First-principles data

We ran DFT-r2SCAN on intermetallic NbIrLi (No. 189) (with the lattice vectors of NbIrZn) and found that its mean distance to the nearest neighbour is 2.645 Å and its mean distance from the Li site to its 12 nearest neighbours is 2.796 Å.
When intermetallic AgSn₂ (No. 140) is calculated with DFT-r2SCAN (remark: doubtful: the k-mesh, or the interpolation on it, may be too coarse), the mean distance to the nearest neighbour is 2.971 Å, the lattice constant a is 7.052 Å and the lattice constant c is 5.720 Å.
We ran DFT-r2SCAN on indium tin antimonide (InSnSb) (No. 216) (with the lattice vectors of InSnBi) and found that its mean distance to the nearest neighbour is 3.201 Å and its mean distance from the Sb site to its 4 nearest neighbours is 3.201 Å.
We ran DFT-PBEsol on intermetallic Zr₄CoPd (No. 123) (with the lattice vectors of Ti₄CoPd) and found that its mean distance to the nearest neighbour is 2.611 Å and its mean distance from the Zr site to its first shell of neighbours is 2.842 Å.
When cubic cesium potassium antimonide (-3% biaxial strain in (001), no Poisson relaxation) is calculated with DFT-r2SCAN, the mean distance to the nearest neighbour is 3.670 Å, the shortest distance from K to its first shell of neighbours is 3.670 Å and the longest distance from K to its first shell of neighbours is 3.670 Å.
We ran DFT-r2SCAN on beta-germanium nitride (-3% biaxial strain in (101̄0), no Poisson relaxation) and found that its mean distance to the nearest neighbour is 1.798 Å, its shortest distance from N to its first shell of neighbours is 1.794 Å and its longest distance from N to its first shell of neighbours is 1.820 Å.
When MgPb3Sn2Se6 (P3m1) (+5.4% shear strain between [11-20] and [1-100]) is calculated with DFT-r2SCAN (remark: doubtful: the cells may differ in a second way, such as a distortion that only some of them made, so their differences needn't come from the stated change), the mean distance to the nearest neighbour is 2.882 Å and the longest distance from Mg to its first shell of neighbours is 3.149 Å.
We ran DFT-r2SCAN on Ag2BiAsO6 (C2) (+2.4% uniaxial strain along [100], other dimensions held) and found that its mean distance to the nearest neighbour is 1.981 Å, its shortest distance from Bi to its first shell of neighbours is 2.122 Å and its longest distance from Bi to its first shell of neighbours is 2.155 Å.